Calculated properties

- Pd2PtAu (P4/mmm): EAM (force field) Voigt–Reuss–Hill shear modulus 47.96 GPa, VRH Young's modulus 133.5 GPa, C11 308.3 GPa, C12 149.5 GPa, C13 180.4 GPa, C33 225.6 GPa